r2SCAN meta-GGA run on IrCu2Zn in I-4m2 finished: calculated Eg (with SOC) = 0.00 eV
r2SCAN meta-GGA run on CaIrZnGe2 in I-4m2 finished: calculated Eg (with SOC) = 0.00 eV
r2SCAN meta-GGA run on IrZn3 in I4/mmm finished: calculated Eg (with SOC) = 0.00 eV
r2SCAN meta-GGA run on Ni5SnP in P4/mmm finished: calculated Eg (with SOC) = 0.00 eV